DFT results

| Formula | Symmetry | Theory | Remark | ΔH_mix relative to CdTe (Fm-3m) and ZnTe (Fm-3m) [meV per atom] |
|---|---|---|---|---|
| cubic Cd3 Te4 Zn1 | Pm-3m, no. 221 | PBE+D3(BJ) | doubtful: it includes the strain energy of another functional's geometry | 24.33 |
| tetragonal Cd1 Te2 Zn1 | P4/mmm, no. 123 | PET-OMAD-S (machine-learned potential) | - | 30.54 |